First-principles data

When ZrTe (space group P-6m2) (r2SCAN structure) is calculated with HSE06 + Boltzmann transport with a constant mean free path (remark: the same calculation in r2SCAN missed its lab check; its Fermi surface is small, so slight doping could change this greatly; a component's sign depends on the scattering that is assumed), the ordinary Hall coefficient for B ∥ a and ωcτ ≪ 1 at 295 K (RH < 0 for electrons) is 126 ×10⁻¹⁰ m³/C, the low-field ordinary Hall coefficient RH at 295 K for B ∥ c is 2.15 ×10⁻¹⁰ m³/C and the ordinary RH at 295 K (low-field limit, directional average, negative if electron-like) is 84.8 ×10⁻¹⁰ m³/C.

When substitutional Ge on the Al site (Ge_Al) in wurtzite aluminum nitride (space group P6₃mc) (charge -1, atom: Ge with 3 N at 2.02 Å, part of the defect) is calculated with HSE06 ΔSCF on r2SCAN geometries (remark: such values missed their lab check), the Ge 2p binding energy minus that of germanium substituting for aluminum in charge state +1 is -2.59 eV.

We ran ωB97M-V//ωB97X-D3(BJ) on the ligand-exchange pathway from RuF₅ + Si₂H₆ to RuHF₄ + SiH₃SiH₂F in the gas phase (remark: not checked against measurements) and found that its activation enthalpy ΔH‡ at 298 K (quartet pathway, relative to isolated reactants) is -61.0 kJ/mol.

When the gas-phase dissociative ionization e⁻ + Rh(iPr-amd)(CO) → Rh(iPr-amd)⁺ + CO + 2 e⁻ (iPr-amd: N,N'-diisopropylacetamidinato) is calculated with PBE0-D3(BJ)//ωB97X-D3(BJ) (remark: not checked against measurements), the thermochemical threshold at 0 K is 8.48 eV.

We ran PBEsol ΔSCF on HSE06 geometries on a Si atom (bonded to 1 H at 1.47 Å, 1 O at 1.65 Å and 2 Si at 2.33 to 2.36 Å; 0.5 Å into the Si from the Si/SiO2 interface at the channel's lower face) in a stack of Al₂O₃-on-SiO₂ dielectric stack on the (001) surface of silicon (remark: atoms' shifts narrowly missed their lab check; one small model of the interface; the frozen core made Si's shifts 12% too large in test molecules) and found that its Si 2p BE shift (reference: mean Si⁰ peak position inside the Si layer) is 0.84 eV, its initial-state Si 2p core-level shift with respect to the average line position in the Si interior is 0.24 eV and its core-hole screening contribution to the Si 2p shift with respect to the average line inside the elemental silicon is 0.60 eV.

We ran r²SCAN on a Si dangling bond (backed by three Si) with added F near the interface of SiO2 on Si(001) (model 3) (depth in Si = 0.9 Å, relative to interface 2) (remark: one site in one model; shallow levels aren't counted; a lower structure may be missing) and found that its stable defect charge state q from VBM to CBM of Si is 0.00 e.

When the initial uptake of MoCl5 after the inhibitor butanethiol (100 Pa; a layer with a one-molecule gap in each cell wherever it stays) on model native CuO_x surface (Cu₂O(100), 5.6 bridge-bonded OH per nm²) relative to an amorphous SiO₂ surface (4.1 OH per nm²) (precursor partial pressure 10 Pa) is calculated with transition-state theory on HSE06-D3(BJ)//r2SCAN+rVV10 (no better than guessing on published processes) (remark: r2SCAN+rVV10 missed its lab check on sticking probabilities; first steps on ideal surfaces, not a film's selectivity; one patch of a glass that a learned potential made; the slab has a lower form; this approach missed its lab check on selectivity; uptake on SiO2 may be too low; uptake on oxidised Cu may be too low), the decades of uptake selectivity, oxidised Cu over SiO₂, at 400 °C is -1.3 and the decades of uptake selectivity, oxidised Cu over SiO₂, at 550 °C is -1.2.

We ran LAK + Landauer transport on an interstitial O atom at the 48.9° asymmetric Σ51 grain boundary (1 -4 0)/(-10 -2 7) of bcc Mo (site no. 115 of 121 in order of increasing energy from a machine-learning potential, 0.81 solutes per nm²) (remark: the same calculation in r2SCAN missed its lab check on pure metals' clean boundaries) and found that its ΔγGB (specific resistance change from the clean GB) is 0.043 fΩ m², its Sharvin-corrected specific resistance is 1.11 fΩ m², its average reflection probability R for electrons incident from the (1 -4 0) grain is 57.4 %, its average reflection probability R for electrons incident from the (-10 -2 7) grain is 55.4 % and its Landauer conductance per unit cross-sectional area is 0.5090 ×10¹⁵ S/m².

We ran r²SCAN on Hf₀.₅Zr₀.₅O₂ (polar orthorhombic Pca2₁) doped with La on 6.25% of the cation sublattice and charge-balanced by vacancies on 1.56% of O sites (on a (001) polar-phase template at +1% epitaxial strain, in its own energetically favored orientation, one Hf₁₅Zr₁₅La₂O₆₃ quasirandom configuration) (remark: not checked against measurements) and found that its total energy relative to the ferroelectric orthorhombic (Pca2_1) film is -5.2 meV per formula unit.

We ran r2SCAN with half a core hole on an O atom (of a hydroxyl; neighbours Zn at 2.00 Å (which has 4 O), In at 2.13 Å (6 O), In at 2.22 Å (6 O); H at 1.026 Å; 1.03 Å from the defect) at interstitial H (charge +1; as a hydroxyl; nearest metals Zn at 2.2 Å, Zn at 2.6 Å, In at 2.6 Å, In at 2.7 Å and In at 2.8 Å) in In-Ga-Zn oxide (amorphous, 4:2:3 metal atomic ratio) (1 eV broadening, energies calibrated against the measured ZnO peak) (remark: not checked against measurements; a learned potential made the glass) and found that its O K-edge absorption cross section at the 1st of 2 peaks is 0.75 Mb and its σ_peak (O K-edge, 2nd of 2 peaks) is 1.39 Mb.

We ran r2SCAN+rVV10 on the reaction Si-CH3 + HCl → Si-Cl + CH4 of one molecule with one Si-CH3 bond in organosilicate glass (SiCOH) with CH3/Si = 1 (Si₂₂C₂₂O₃₃H₆₆ model) (for one 1.84 Å Si–C bond selected for low transition-state energy, attacked Si coordinated by 3 O and 1 C, leaving C by 3 H and 1 Si, at 111°, 111° and 112° to the breaking bond) (remark: this method missed its lab check on reaction energies; the glass is a bond-switching model) and found that its G(products) − G(reactants) at 25 °C with the by-product in the gas phase and each gas at 1 bar is -0.95 eV, its G(products) − G(reactants) at 400 °C with the by-product in the gas phase and each gas at 1 bar is -0.92 eV and its G(products) − G(reactants) at 900 °C with the by-product in the gas phase and each gas at 1 bar is -0.84 eV.

When a V_O–2F complex near the a-SiO₂/a-InGaZnO₄ interface in model 2 (3.2 Å into the a-InGaZnO₄ from interface 1) is calculated with HSE06 (remark: one site in one model; includes a wider rearrangement of the stack; not checked against measurements), the EB (bound if positive) relative to 2 separate interstitial F atoms at 7.0 Å in a-InGaZnO₄, for EF = E_CBM(a-InGaZnO₄) is 2.75 eV.

When intact adsorbed COS on bare Ir(111) surface (adsorbate coverage of 0.98 per nm²) is calculated with r2SCAN on r2SCAN+rVV10 geometries (remark: at best metastable, as a reacted form is lower), the Φ (with adsorbate) is 5.35 eV.

We ran ωB97M(2)//PBE0-D3(BJ) on the gas-phase reaction Ag(dmap) + H2O → Ag(OH) + Hdmap (dmap: 1-dimethylamino-2-propoxo) (remark: not checked against measurements; the saddle lies below the separated products; the reactants first form a complex; the barrier from the reactants' complex may be much higher) and found that its Δ‡H (one step, 298 K, from separated reactants) is -62.8 kJ/mol.

When a surface Ni atom (bonded to H and 4 Si, and to Si of the adsorbate; 0.3 Å above the adsorbate-free surface's top heavy atom) beside intact adsorbed SiH(NMe2)3 on bare, unpassivated NiSi(010) (space group No. 62, Pnma setting, b shortest) (adsorbate coverage of 0.89 per nm²) is calculated with PBEsol ΔSCF on r2SCAN+rVV10 geometries (remark: its lab check passed, but had no case like this; the thin slab distorts; the surface is metastable, as it has a lower form; at best metastable, as a reacted form is lower), the Ni 2p3/2 BE shift from the substrate signal is 0.05 eV.

We ran optB88-vdW//r2SCAN+rVV10 on the reaction benzotriazole → C6H5N3* (with its ring open) on pristine Cu(111) (0.88 nm² surface unit cell) (remark: not checked against measurements) and found that its energy of the adsorbed products relative to the separated reactants is -0.42 eV.

We ran HSE06 on r2SCAN geometries on an In atom (bonded to 6 O; to 5 O without the defect; 2.53 Å from the defect) at interstitial H (charge -1; as a hydroxyl; nearest metals In at 2.3 Å, Ga at 2.5 Å, In at 2.5 Å, Ga at 2.8 Å and Zn at 3.0 Å) in a-InGaZnO₄ obtained at a quenching rate of 3 K ps⁻¹ (remark: such values missed their lab check, which had only other elements; a learned potential made the glass; metals trap two of the electrons, and in HSE06 such forms are almost never as stable as charge +1) and found that its C_Q (e²qQ/h) of ¹¹⁵In is 378 MHz.

When positive (interstitial-type) Frank partial with an Co interstitial in silicon (space group Fd-3m) (Burgers vector 1/3⟨111⟩, line along ⟨110⟩, fault plane (111), core structure: 5/7 ring, with every atom fourfold, one defect per 15.4 Å of line) is calculated with r²SCAN, the dNN(Co), bulk, q = +1 is 2.41 Å, the q_Löwdin(Co), bulk, defect charge +1 is 0.77 e and the local magnetic moment of Co in the bulk host, charge state +1 (Hirshfeld partitioning) is 1.61 Bohr magnetons.

When Co at the coincidence interface of Ru(0001) with N-terminated TiN(111) (substituting on the most open Ru site, one solute atom per 1.01 nm², matched at 16:13 surface cells, rotated by 13.9°, TiN strained by 0.3% and 0.3%) is calculated with r²SCAN (remark: not checked against measurements; an idealized interface, with no sites tried inside the TiN), the ΔE_seg (bulk Ru substitutional reference, negative = exothermic segregation) is -0.07 eV.

We ran scalar-relativistic CCSD(T) on a free pair of neutral chlorine and zirconium atoms (pair energy minus the sum of the isolated-atom energies, lowest state found) (remark: not checked against measurements) and found that its E_int at R = 0.35 Å is 3411.4 eV, its E_int at R = 0.4 Å is 2446.5 eV, its E_int at R = 0.45 Å is 1740.7 eV, its E_int at R = 0.5 Å is 1267.8 eV, its E_int at R = 0.6 Å is 730.2 eV and its E_int at R = 0.7 Å is 456.4 eV.

When one added water molecule (whole or as two hydroxyls) in amorphous In-Zn oxide (In:Zn = 1:1) (at a site beside a void where it rests at charge 0 as two hydroxyls, with O bonded to Zn at 1.96 Å, In at 2.11 Å, and O bonded to In at 2.22 Å, In at 2.23 Å, In at 2.55 Å) is calculated with DD-PBE0 (remark: a learned potential made the glass; not checked against measurements, and a related check on crystals missed; one site in one model), the energy difference ΔE (two hydroxyls minus intact molecule) is -0.49 eV.

We ran HSE06-D3(BJ)//r2SCAN+rVV10 on the reaction Ru(PhEt)(Et-chd) → Ru(PhEt)* + Et-chd (Ru(PhEt)(Et-chd) = (1-ethyl-1,4-cyclohexadiene)(ethylbenzene)ruthenium) at a full inhibitor layer of acetic acid (bound by AcOH + OH* → C2H3O2* + H2O; 3.4 per nm²), less one molecule per cell, on amorphous SiO₂ surface bearing 4.1 OH groups per nm² (1.45 nm² surface unit cell) (remark: not checked against measurements; crowded by its periodic images; from a constrained structure, not a true saddle; one patch of a glass that a learned potential made; the constraint may raise the top; the slab has a lower form; the true top may be higher) and found that its activation energy Ea referenced to the adsorbed state is 2.76 eV.

When the (112) surface of TiN (space group Fm-3m) (unreconstructed, vicinal to N-ended (111), lowest-energy edge termination in PBEsol at midway chemical potentials, whose least coordinated atom is N with 3 neighbours, with 0.33 fewer N atoms per period than the crystal and its terraces would have) is calculated with PBEsol (remark: not checked against measurements), the surface energy γ (chemical potentials midway between the pure elements' limits) is 3.02 J/m^2.

We ran RPBE on r2SCAN geometries on Li diffusion by exchange with a vacancy in nickel monoaluminide (space group Pm-3m) (substitutional on the Al site, paired with an Al vacancy, chemical potentials limited by the elemental phases or spontaneous vacancy formation, competing compounds neglected) (remark: the same calculation in r2SCAN missed its lab check; an upper bound; diffusion in real samples may be far faster) and found that its activation energy of diffusion with equilibrium vacancies, Ni-rich is 2.61 eV and its activation energy of diffusion with equilibrium vacancies, Al-rich is 3.65 eV.